Computed values

| Compound | Symmetry | System | Theory | Result |
|---|---|---|---|---|
| MgCd2S2Te | P3m1 | (11-20) surface, 8.5 Å film | HISS+SOC | E_vac − E_VBM 6.1 eV |
| CsK2Cu3Sb2 | R-3m | neutral Cu vacancy, 32-atom cell | LDA | calculated largest energy gap near the Fermi level 0.607 eV; calculated E_LUMO − E_HOMO 0.000 eV |
| Nb₂NiGe₂ | C2/m | (100) surface, 12.8 Å slab | r2SCAN | mean nearest-neighbour distance 2.463 Å; vertical distance between the film's topmost and bottommost nuclei 12.24 Å; minimum atomic pair distance r_min 2.277 Å |
| IrPt₂Ni₃Al₆ | P4mm | neutral Ir-on-Ni antisite defect (IrNi) (next to 8 Al), 48-atom supercell | r2SCAN | mean outward relaxation of the nearest neighbours around the defect 0.063 Å; largest atomic shift in the host crystal 0.305 Å |
| TaNb3Ru4 | P4/mmm | (110) surface, 4.3 Å film | PBEsol | vacuum work function 4.4 eV |
| Cd5SSe3Te | R3m | (11-20) surface, 8.6 Å film | HSE06 | E_vac − E_VBM 6.1 eV |
| YPdAl | Pnma | (001) surface, 3.8 Å slab | r2SCAN+D3(BJ)-ATM | E_surf 1.5 J m-2 |
| CdZn₂Se₂Te | P3m1 | (112̄0) surface, 6.3 Å slab | PBEsol | calculated band gap 1.7 eV |
| MnPd₁₄Ga | P4/mmm | neutral interstitial N atom (Nᵢ), 32-atom supercell, referenced to the pure elements | r2SCAN | formation enthalpy 1.5 eV |
| NbAu₂ | Cmcm | - | r2SCAN | D(E) averaged from about 0.4 eV below to about 0.4 eV above EF 0.541 states/eV per atom |
| Sc₃RhAl₃Sn₂ | P6̄2m | - | SevenNet-0 (machine-learned potential) | bulk modulus K 69 GPa |
| TaTi2Sn2Se10 | P3m1 | - | r2SCAN+D3(BJ) | D(E) averaged from about 0.4 eV below to about 0.4 eV above EF 0.293 states/eV per atom |
| Mn₃CuAl₄ | P4/mmm | Cd dopant on a Mn site (CdMn) (site 2 of 2), 1 out of 12 | MACE-MPA-0 (machine-learned potential) | ΔE_sub 1.7 eV |
| TaNbN₂ | P3̄m1 | neutral interstitial N (Nᵢ), 36-atom supercell, referenced to the pure elements | PBEsol | formation enthalpy 3.1 eV |
| NbAu₂Zn₃ | P4/mmm | - | PBEsol | C33 166.5 GPa; C44 64.32 GPa; polycrystalline Poisson's ratio ν (Hill average) 0.379; longitudinal sound speed in the polycrystalline material 4.060 km s⁻¹; aggregate shear-wave velocity VS 1.791 km s⁻¹; ΘD (elastic) 241.9 K |
| Ca8PdAu5 | I-4 | neutral Ca interstitial, 28-atom cell, from the pure elements | PBEsol | formation enthalpy 1.0 eV |